YPtNiIn (P6$_3$mc); HSE06 hybrid DFT; electronic density of states near the Fermi level (within about 0.4 eV): 0.477 states/eV per atom
Po3P2 (R-3m); MVS (remark: doubtful); electronic density of states near the Fermi level (within about 0.4 eV): 0.312 states/eV per atom
MgCoPtSi2 (C2/m), 1 + 1 superlattice; M11-L; electronic density of states near the Fermi level (within about 0.4 eV): 0.454 states/eV per atom
BaCuSi$_2$ (Cmcm); r2SCAN meta-GGA; electronic density of states near the Fermi level (within about 0.4 eV): 0.410 states/eV per atom